otherwise H-saturated Ge(001)(2×1), reaction Cl* + H* → HCl(g) (recombinative desorption) at facing atoms of two dimer rows (Ge-Cl and Ge-H), 2.56 nm² surface cell; RPBE//r²SCAN+rVV10 (remark: not checked against measurements; a state with two lone dangling bonds may have a lower, spin-polarized form); ΔE_rxn (separated products) 1.89 eV
the reaction HI* → H* + I* on Al/Cu-terminated η2-CuAl(001) (axes b < c < a); RPBE//rev-vdW-DF2 (remark: not checked against measurements); reaction energy with each species adsorbed separately -1.68 eV
SrTiO3 in non-crystalline form, reaction Ti-O + NH3 → Ti-NH2 + H-O of one molecule with one Ti-O bond, average of 3 typical bonds; r²SCAN on r²SCAN+rVV10 geometries (remark: the same calculation in r2SCAN+rVV10 missed its lab check on reaction energies; a learned potential made the glass; the search is unsure in glasses with a metal; at some sites the attacked bond doesn't fully break); ΔE_r with respect to the isolated gas molecule and the empty glass host (exothermic if < 0) 1.51 eV
surface reaction SiBrCH3_ads → CH3_ads + SiBr_ads on Mo5Si3(110), Si termination; rev-vdW-DF2 (remark: not checked against measurements); reaction energy with each species adsorbed separately 0.29 eV
Si0.5Ge0.5(001)-(2×1) at the Si in-plane lattice parameter (ε = −2.0%), otherwise clean, reaction SbH* → Sb* + H* (decomposition of an adsorbed fragment; the group's H moves to a surface Si atom that is two bonds from its site) bridging the two atoms of one dimer (Si and Si), 2.36 nm² surface cell; RPBE//r²SCAN+rVV10 (remark: not checked against measurements; one random arrangement of the alloy); energy of the products relative to the reactants -0.19 eV; ΔE to the best-site product found -0.14 eV
La2O3 in non-crystalline form, reaction La-O + HCl → La-Cl + H-O of one molecule with one La-O bond, breaking one 2.33 Å bond, chosen for its low saddle-point energy, between an attacked La with 5 O ligands and a leaving O linking 3 La at 104° and 141° to the bond; PBE0-D3(BJ) on r²SCAN+rVV10 geometries (remark: the same calculation in r2SCAN+rVV10 missed its lab check on reaction energies; a learned potential made the glass; other bonds change too; the search is unsure in glasses with a metal; the molecule falls apart with no barrier; the attacked bond doesn't fully break); ΔE_r with respect to the isolated gas molecule and the empty glass host (exothermic if < 0) -3.01 eV
CH3(ads) → CH2(ads) + H(ads) on CoSi2(110) with mixed Co/Si termination; rev-vdW-DF2 (remark: not checked against measurements); reaction energy with each species adsorbed separately -0.05 eV
CH3CH2OH(a) → CH3CHOH(a) + H(a) on the Mo(110) surface with a preadsorbed oxygen density of 10.7 atoms/nm², surface cell area 1.12 nm²; optB88-vdW//rev-vdW-DF2 (remark: not checked against measurements; the layer rearranges into a lower form than its reference; the layer has a lower arrangement that the search missed); reaction energy with each species adsorbed separately 0.24 eV